- YCoAl5 in P4/mmm, no. 123, on the lattice of ScCoAl5: PBEsol intrinsic resistivity at 300 K 8.4 micro-ohm cm
- ZrTiB4 in P6/mmm, no. 191: PBEsol intrinsic resistivity at 300 K 5.6 micro-ohm cm
- Ca3Pd2 in Immm, no. 71, on the lattice of Ca3Ag2: PBEsol intrinsic resistivity at 300 K 24.7 micro-ohm cm
- Ag2Pt5Cu in I4/mmm, no. 139: PBEsol intrinsic resistivity at 300 K 7.5 micro-ohm cm